HSE06 run on tetragonal FePaSi2O8 (I-4m2) finished: calculated bandgap energy = 3.4 eV
HSE06 run on monoclinic CuInZrS3 (P2_1/m) finished: calculated bandgap energy = 1.0 eV